* Hf3Sc2In3 (Immm): r2SCAN Debye temperature from elastic constants 281.4 K
* GaB3N4 (Imm2), at 4 GPa: GFN1-xTB (tight binding) V/N 9.8 A^3/atom
* Co₅Cr (No. 65): PBEsol (remark: doubtful) electronic density of states near the Fermi level (within about 0.2 eV) 1.341 states/eV per atom, spin polarisation in the vicinity of the Fermi level -35.82 %, maximum atom-resolved spin moment 1.499 Bohr magnetons
* Mg₃Se₄Ta (No. 65): r²SCAN-L (remark: doubtful: it includes the strain energy of another functional's geometry) ΔEf -0.87 eV atom⁻¹
* Ba₂S₂Te₂Zr (No. 139): HSE06 calculated smallest valence-to-conduction band gap at the same k-point 0.606 eV
* BaBr₆LaNa (No. 143), +1% biaxial strain in (0001), no Poisson relaxation: HSE06+BSE (remark: doubtful) Eb^exc of the direct-exciton ground state 0.992 eV, lowest dipole-allowed exciton energy 4.357 eV, index of refraction at 589 nm (excitons included) 2.035
* ZnGa2Po4 (Fmm2): SOGGA (remark: doubtful: it includes the strain energy of another functional's geometry) relative energy vs. I4̄ ordering 3.788 meV per atom
* Zn6STe5 (P3m1), +3% biaxial strain in the (10-10) plane: r²SCAN50 calculated smallest valence-to-conduction band gap at the same k-point 3.580 eV